Computed values

Compound, Functional, Theoretical smallest direct gap [eV]
cubic caesium lead chloride, MS2, 2.047